Formula  Space group  Functional  Result
Li2GeAs2  P2_1/c  r2SCAN+SOC  hole-band spin splitting 0.00 meV; linear-in-k valence-band spin-splitting parameter 0.00 eV Å; spin-orbit-induced spin splitting in the conduction band 0.00 meV; conduction band spin splitting parameter αc 0.00 eV Å
Al3TiSc2  P6_3/mmc  r2SCAN meta-GGA  principal EFG component Vzz at the Sc site 3.08 ×10²¹ V/m²; EFG asymmetry (Sc) 0.01; magnitude of e²qQ/h at the Sc site 16.4 MHz; highest ν_NQR(Sc) 3.52 MHz; principal EFG component Vzz at the Ti site 1.83 ×10²¹ V/m²; EFG asymmetry (Ti) 0.04